Within GGA-PBEsol, Nb<sub>3</sub>V<sub>2</sub>N<sub>5</sub> [R-3m] (4 GPa) is found to have a volume of 9.6 Å3/atom.

TiVW2N2 [C2] was studied in PET-OMat-S (machine-learned potential), where its volume equals 11.9 Å3/atom.

wurtzite ZnS [P63mc] was studied in SevenNet-0 (machine-learned potential), where its minimum optical phonon frequency ω<sub>min</sub> at the Γ point (imaginary modes negative) equals 79.35 1/cm.

NbBi [I4<sub>1</sub>md] (biaxially strained by +1.6% in the (001) plane) was studied in PW91, where its volume equals 23.6 Å3/atom.

Within GGA-PBE, SnZnO<sub>2</sub> [P-4m2] is found to have a heat of formation of -1.14 eV/atom.

Experiment gives AgNbO3 (phase not stated) a density of 6.8 g/cm³ (theoretical (X-ray) density). Within r²SCAN, AgNbO<sub>3</sub> [R-3] is found to have a ρ<sub>calc</sub> of 6.124 g/cc, an avg. NN distance r<sub>NN</sub> of 2.001 Å, an a of 5.359 Å, a lattice parameter c of 16.27 Å and a shortest Ag nearest-neighbor distance of 2.400 Å.

Within GGA-PBE, HfCoB<sub>2</sub> [I-4m2] is found to have an average DOS within approximately ±0.2 eV of the Fermi level of 0.705 states/eV per atom.

B2NP [P-6m2] (at 3 GPa) was studied in rev-vdW-DF2, where its electron effective mass equals 0.11 mₑ.

Within PET-MAD-S 1.6 (machine-learned potential), alpha-Si<sub>3</sub>N<sub>4</sub> (biaxially strained by -2% in the (0001) plane) is found to have an energy difference ΔE with respect to the unstrained lattice of 12.67 meV/atom and an avg. in-plane stress (+ = tension) of -9.909 GPa.

Fe<sub>3</sub>Pt<sub>2</sub>Ni<sub>7</sub> [Pmmm] was studied in EAM (force field) (remark: without LO-TO splitting), where its ω<sub>max</sub>(Γ) equals 300 1/cm.

Within rSCAN, InGa<sub>3</sub>Al<sub>3</sub>As<sub>7</sub> [Cm] is found to have a directionally averaged hole effective mass (harmonic mean) of 0.189 mₑ.

Within GGA-PBEsol, BaMnPb<sub>2</sub> [I4/mmm] is found to have a volume of 31.1 Å3/atom.

Within LDA, Sn<sub>2</sub>Cd<sub>2</sub>Se<sub>3</sub>Te [Pmmm] (remark: doubtful: it includes the strain energy of another functional's geometry) is found to have a heat of formation of -0.32 eV/atom.

Within AM05, Mg<sub>2</sub>CdZnO<sub>4</sub> [P4mm] is found to have a directionally averaged hole effective mass (harmonic mean) of 0.724 mₑ.

Na2Bi2S3Te [Cm] (+1.6% uniaxial strain along [100], other dimensions held) was studied in GGA-PBE, where its directionally averaged hole effective mass (harmonic mean) equals 0.728 mₑ, its energy difference ΔE with respect to the unstrained lattice equals 0.776 meV/atom and its uniaxial tensile stress (negative in compression) equals 0.708 GPa.

Within GGA-PBEsol, β-Y2Si2O7 [C2/m] (+3% biaxial strain in the (001) plane) is found to have an electron effective mass of 0.54 mₑ.

Ba<sub>2</sub>FeNbO<sub>6</sub> [P4/mmm] was studied in LAK, where its theoretical band-gap energy equals 0.00 eV.

Within r²SCAN, HfW<sub>2</sub>CN<sub>2</sub> [P3m1] (same cell size and shape as HfNb<sub>2</sub>CN<sub>2</sub>) is found to have an avg. NN distance r<sub>NN</sub> of 2.187 Å and a W-site bond length averaged over the 6 nearest neighbours of 2.226 Å.

Ga7P6As [R3m] was studied in GGA-PBE, where its volume equals 21.2 Å3/atom.

Within GGA-PBE, Fe<sub>3</sub>CoB<sub>4</sub> [Imm2] (+0.5% uniaxial deformation along [100]) is found to have an a of 2.939 Å, a b-axis lattice constant of 2.937 Å, a lattice parameter c of 14.83 Å, a ρ<sub>calc</sub> of 6.997 g/cc, an avg. NN distance r<sub>NN</sub> of 1.963 Å and a distance from boron to the closest atom in its first coordination shell of 1.798 Å.

Within r2SCAN0, LiMnPO<sub>4</sub> [P-42c] is found to have a theoretical band-gap energy of 5.57 eV.

VPtS4 [P2/m] was studied in LDA, where its magnetization M equals 0.18 μB per atom.

Within LDA, CsTlF<sub>3</sub> [Fm-3m] ((001) biaxial strain, ε<sub>∥</sub> = +2%, ε<sub>⊥</sub> = 0) is found to have an avg. NN distance r<sub>NN</sub> of 2.435 Å, a distance from cesium to the closest atom in its first coordination shell of 3.336 Å and a longest Cs–neighbour distance in the first coordination sphere of 3.368 Å.

TaVSe<sub>5</sub> [Pm] was studied in GGA-PBE (remark: doubtful: the gap is so narrow that the bands may be inverted), where its directionally averaged hole effective mass (harmonic mean) equals 1.400 mₑ.

rhombohedral BiFeO3 [R3c] (-4.5% biaxial strain in the (0001) plane) was studied in PET-OMat-S (machine-learned potential) (remark: not the ground state), where its energy difference ΔE with respect to the unstrained lattice equals 50.40 meV/atom and its avg. in-plane stress (+ = tension) equals -14.40 GPa.

MgGdPtIn<sub>3</sub> [Pmma] was studied in PBE+U, where its magnetization M equals 0.00 μB per atom.

tetragonal LaOF was studied in PW91, where its electron effective mass equals 1.22 mₑ.

Ba<sub>2</sub>AlNbO<sub>6</sub> [Fm-3m] was studied in PBE+D3(BJ), where its Debye temperature derived from elastic moduli equals 560.6 K.

Cd5SeTe4 [R3m] (-0.8% biaxial strain in the (0001) plane) was studied in GGA-PBEsol, where its ε<sub>⊥</sub> (normal to the (0001) plane) equals 0.692 %.

Within HSE06, a nanosheet of GeSc<sub>2</sub>Te<sub>4</sub> is found to have an electron affinity χ of 4.18 eV.

Within PBE+D2, ScIn2AlN4 [Cm] (remark: doubtful: it includes the strain energy of another functional's geometry) is found to have a heat of formation of -0.75 eV/atom.

fcc ScH<sub>2</sub> (biaxially strained by +2% in the (001) plane) was studied in GGA-PBEsol (remark: without LO-TO splitting), where its ω<sub>max</sub>(Γ) equals 1190 1/cm.